Ti-substituted Hf0.25Zr0.75O2 with the tetragonal P42/nmc structure and an Ti cation fraction of 6.25%, stress-free, one quasi-random Zr23Hf7Ti2O64 cell
functional: HSE06 on r²SCAN+rVV10 geometries
remark: not checked against measurements
computed bandgap energy (counting any defect levels): 5.12 eV

Pca2₁ Hf0.25Zr0.75O2 with 6.25% Gd on cation sites, compensated by vacancies on 1.56% of O sites, stress-free, one quasi-random Zr23Hf7Gd2O63 cell, uniform polarization reversal with oxygen crossing the cation planes, through Pbcm
functional: HSE06 on r²SCAN+rVV10 geometries
remark: 4f levels left out
computed bandgap energy (at the transition state): 4.85 eV

Be+Ti co-substituted GaN in the zinc blende structure (cation site fractions: Be 8.33%, Ti 8.33%), stress-free, one quasi-random Ga40Be4Ti4N48 cell
functional: HSE06 on r²SCAN+rVV10 geometries
remark: this method missed its lab check
computed bandgap energy (counting any defect levels): 3.35 eV

Mg+Mo co-substituted GaN in the zinc blende structure (cation site fractions: Mg 12.5%, Mo 4.17%), stress-free, one quasi-random Ga40Mg6Mo2N48 cell
functional: DFT-LDA
remark: the same calculation in HSE06 missed its lab check
computed bandgap energy (counting any defect levels): 0.56 eV